First-principles data

Formula  Symmetry  Functional  Result
Rb3Cd2SbO6  C2/m  r²SCAN  average electron effective mass 0.33 m_0
Sc2Ni6C  P4/mmm  r²SCAN  average Bader volume of Sc 9.7 Å^3; average Bader volume of Ni 13.1 Å^3; average Bader volume of C 8.3 Å^3
La3Sn2Ge2  Immm  r²SCAN  formation energy per atom -0.81 eV per atom
YIr2O6  P-31m  r2SCAN shifted to the HSE06 gap  calculated E_onset − Eg 0.08 eV; absorption threshold for vertical transitions at α = 10 μm⁻¹ 1.00 eV; limiting efficiency of a 0.5-micrometre-thick solar cell based on the direct absorption spectrum 23.1 %